transition-state theory on optB88-vdW//r2SCAN+rVV10 run on amorphous SiO2 surface with an OH density of 4.1 nm⁻², reaction Si(OH)(OtBu)3 → C12H27O4Si* + H* (by O-H scission, opening one of the surface's Si-O bonds; Si(OH)(OtBu)3 = tris(tert-butoxy)(hydroxy)silane), 1.45 nm² periodic slab, gas held at 10 Pa (remark: r2SCAN+rVV10 missed its lab check on sticking probabilities; one patch of a glass that a learned potential made; the slab has a lower form) finished: Arrhenius activation energy referenced to the adsorbed state at 250 °C = 1.24 eV, lg(k/s⁻¹) for the reaction starting from the adsorbed state, 250 °C = 0.6, log k_b (base 10, backward reaction, s⁻¹) at 250 °C = 1.8, log10(forward TOF / s⁻¹) at 250 °C, without the back reaction = 0.6